crystal & symmetry & method & long-wavelength refractive index & electronic dielectric constant & 589 nm refractive index & birefringence Δn at long wavelengths & double refraction for 589 nm light & photon energy hν at the 1 per micron onset of direct absorption [eV] \\
\hline
Li2MnCl6 & P21/c & r2SCAN+U shifted to the HSE06 gap & 2.05 & 4.22 & 2.38 & 0.042 & 0.087 & 2.21 \\